Calculated properties

Calculations on an Al-for-Cd substitution (AlCd) in CdTe with r2SCAN+rVV10 yield an Al–Te nearest-neighbour bond length for charge +1 of 2.65 Å and an Al off-site displacement, q = +1 of 0.02 Å.